Computed values

DFT (r2SCAN) gives a Ge dangling bond back-bonded to three Ge atoms near the GeO₂/Ge(001) interface (0.9 Å into the Ge from interface 1, total charge +1, reaction: Ge-H + H in a bond of the channel → bare Ge + H2) (remark: one path at one site in one model; an end point may not be fully relaxed; more than one step, with one saddle converged; a lower spin state wasn't relaxed; not checked against measurements) an energy of the transition state relative to the neutral dangling bond alone, H2 in the gas and a hole at the valence edge of Ge of 1.47 eV.